With r²SCAN, we obtain for EuBaO₂(0001) surface in R3̄m a work function of 2.58 eV.
Calculations on the (001) surface of YB2C2 in P4/mbm with r²SCAN yield a work function of 3.29 eV.
With r²SCAN, we obtain for Fe₄Re₃WP₄(110) surface in Pmc2₁ (NSP calculation) a work function of 4.48 eV.
With r²SCAN, we obtain for Rh₂Y(101̄0) surface in P6₃/mmc a work function of 3.21 eV.
With r²SCAN, we obtain for ZnNiLa(100) surface in Pnma (NSP calculation) a work function of 2.51 eV.
Calculations on the (010) surface of La2Ni2Se in Cmmm (no spin) with r²SCAN yield a work function of 3.60 eV.
Calculations on Mo₈Al₃N₁₆(011̄5) surface in R3̄m with r²SCAN yield a work function of 4.39 eV.
Calculations on Pd₆ZrNa(101) surface in P4/mmm with r²SCAN yield a work function of 4.00 eV.
With r²SCAN, we obtain for the (010) surface of CsW2O6 in Cmmm a work function of 0.45 eV.
With r²SCAN, we obtain for Pd₃Ti(0001) surface in P6₃/mmc a work function of 4.91 eV.
Calculations on the (112) surface of LiPt2Al in P4/mmm with r²SCAN yield a work function of 4.19 eV.
With r²SCAN, we obtain for FeB-type hafnium monosilicide(001) surface a work function of 3.74 eV.
Calculations on Cu₃Si₂(011̄2) surface in R3̄m with r²SCAN yield a work function of 4.23 eV.
With r2SCAN+rVV10, we obtain for Pt₃Te₇(011̄1) surface in P3̄ a work function of 4.85 eV.
With r²SCAN, we obtain for Zr₃C₂O₂(0001) surface in R3̄m a work function of 4.82 eV.
With r²SCAN, we obtain for Th₂BaN₃(0001) surface in P3̄m1 a work function of 2.67 eV.
Calculations on PdY₂(110) surface in I4/mcm with r²SCAN yield a work function of 3.07 eV.
With r2SCAN+rVV10, we obtain for Th₄Ge₃Bi(100) surface in I4/mmm a work function of 3.73 eV.
Calculations on the (10-12) surface of Al2GeC in P63/mmc with r²SCAN yield a work function of 3.89 eV.
Calculations on Ni₂BaP₄(121) surface in Immm (NSP calculation) with r²SCAN yield a work function of 3.87 eV.
With r2SCAN+rVV10, we obtain for Cs₃BC₇(0001) surface in R3̄m a work function of 1.90 eV.
With r²SCAN, we obtain for Sc₂LuN(101̄2) surface in P6₃/mmc a work function of 3.23 eV.
Calculations on Zr₂HfGe(130) surface in P4₂/n with r²SCAN yield a work function of 3.60 eV.
With r²SCAN, we obtain for ZnV₄Si₇(201̄) surface in C2/c a work function of 4.43 eV.
With r²SCAN, we obtain for RuMo₂B₂(210) surface in P4/mbm a work function of 4.72 eV.
With r²SCAN, we obtain for Ni₉Nb₂Ta(116) surface in I4/mmm (NSP calculation) a work function of 4.83 eV.
Calculations on the (10-14) surface of Sc2AsP in R-3m with r²SCAN yield a work function of 4.39 eV.
Calculations on the (100) surface of Ag3Cu4O8 in P-1 with r²SCAN yield a work function of 6.40 eV.
With r2SCAN+rVV10, we obtain for Rh₄CsGe₃(001) surface in P4/mmm a work function of 0.78 eV.
Calculations on Mo₄Ti₃(101̄7) surface in R3̄m with r²SCAN yield a work function of 4.61 eV.
Calculations on AlGaPt₅Ni(112) surface in P4/mmm with r²SCAN yield a work function of 5.04 eV.
With r²SCAN, we obtain for the (105) surface of YCo2B2 in I4/mmm (no spin) a work function of 3.30 eV.